First-principles data

crystal & symmetry & system & theory & result \\
\hline
ZrSSe & P-3m1 & sheet, 4 layers & rev-vdW-DF2 & average nearest-neighbor distance 2.607 angstrom; z_max − z_min of the atomic positions 21.01 angstrom; mean layer spacing 5.967 angstrom \\
CuIr (112̄0) surface & #187 & 4.0 Å thin film & GGA-PBEsol & average nearest-neighbor distance 2.466 angstrom; extent of the slab's atomic coordinates along the surface normal 2.453 angstrom; minimum nearest-neighbour distance 2.428 angstrom \\
Bi₂ZrCa (112̄0) surface & #166 & 6.5 Å thin film & GGA-PBE & average nearest-neighbor distance 3.027 angstrom; extent of the slab's atomic coordinates along the surface normal 4.868 angstrom; minimum nearest-neighbour distance 2.942 angstrom \\
BiSbSTe₂ & #160 & 2D form, thickness of 3 layers & PBE+D3(BJ) & average nearest-neighbor distance 2.925 angstrom; z_max − z_min of the atomic positions 26.61 angstrom; mean layer spacing 9.701 angstrom \\